Simulation summary

According to PBEsol+SOC, rhombohedral LiFeHf$_{2}$O$_{6}$ (lithium iron hafnium oxide) in R3 has a highest spin magnetic moment among all atomic sites of 3.996 μB and a maximum magnitude of the site-projected orbital moment of 0.016 μB. According to DFT-PBEsol, a zinc-on-aluminum substitution (ZnAl) (site 1 of 2) in orthorhombic Al$_{2}$TiO$_{5}$ (aluminum titanium oxide) in Cmc2$_{1}$ (1-in-12 replacement) has a total magnetic moment per cell of 1 μB and a highest spin magnetic moment among all atomic sites of 0.197 μB. At the HISS level, a (110) thin film of Ta-W-Cu compound Ta$_{2}$WCu (around 9 angstroms thick, outermost copper swapped out for rhodium) shows an average DOS within approximately ±0.2 eV of the Fermi level of 0.661 states/eV per atom. According to SevenNet-l3i5 (machine-learned potential), monoclinic Ta-Nb compound Ta$_{10}$Nb in C2/m has a bulk elastic modulus of 195 GPa.